DFT results

lanthanum ruthenium iron silicide (La<sub>2</sub>Ru<sub>3</sub>Fe<sub>3</sub>Si<sub>4</sub>) (P2/m, monoclinic), -0.5% uniaxial strain along [010] by PBEsol (remark: doubtful) → E<sub>strain</sub> 0.270 meV per atom
wurtzite InSb (P63mc), +0.8% uniaxial strain along [1-100] by PBE → E<sub>strain</sub> 0.329 meV per atom, uniaxial stress (tension positive) 0.393 GPa
tantala (Pmmn, orthorhombic), +0.5% biaxial strain in the (100) plane by PET-OMat-S (machine-learned potential) → E<sub>strain</sub> 0.767 meV per atom, average in-plane stress (tensile positive) 1.666 GPa
Co4Al3Si (R3), +1.6% biaxial strain in the (0001) plane, other dimensions held by SevenNet-l3i5 (machine-learned potential) → E<sub>strain</sub> 7.535 meV per atom, average in-plane stress (tensile positive) 6.073 GPa
niobium tungsten selenide (NbWSe<sub>4</sub>) (C2/m, monoclinic), +2% biaxial strain in the (100) plane by PBE+D3(BJ) → E<sub>strain</sub> 9.971 meV per atom, average in-plane stress (tensile positive) 3.863 GPa
titanium bismuth sulfide (TiBi<sub>2</sub>S<sub>6</sub>) (Fdd2, orthorhombic), -0.75% biaxial strain in the (001) plane by PBE → E<sub>strain</sub> 0.180 meV per atom, average in-plane stress (tensile positive) -0.111 GPa
lead iron niobium oxide (Pb<sub>2</sub>FeNbO<sub>6</sub>) (P4/mmm, tetragonal), -1.6% biaxial strain in the (001) plane by MACE-MPA-0 (machine-learned potential) → E<sub>strain</sub> 6.589 meV per atom, average in-plane stress (tensile positive) -5.093 GPa
In<sub>2</sub>NAs (R3m, rhombohedral), -1.5% biaxial strain in the (11-20) plane by PET-MAD-S 1.6 (machine-learned potential) → E<sub>strain</sub> 4.416 meV per atom, average in-plane stress (tensile positive) -2.297 GPa
strontium hafnate (P4/mbm, tetragonal), -4.5% biaxial strain in the (110) plane, other dimensions held by PBE → E<sub>strain</sub> 81.55 meV per atom, average in-plane stress (tensile positive) -23.45 GPa
Fe-Pt-Pd-Ni compound FePtPdNi (Pmmm, orthorhombic), -1% uniaxial strain along [010] by EAM (force field) → E<sub>strain</sub> 0.368 meV per atom, uniaxial stress (tension positive) -0.897 GPa
CeHf3Si4 (Pm), -1% uniaxial strain along [100] by PBEsol → E<sub>strain</sub> 1.268 meV per atom, uniaxial stress (tension positive) -2.217 GPa
mercury zinc sulfide (HgZnS<sub>2</sub>) (Cm, monoclinic), -0.75% biaxial strain in the (010) plane by PBEsol+D3(BJ) → E<sub>strain</sub> 0.632 meV per atom, average in-plane stress (tensile positive) -0.611 GPa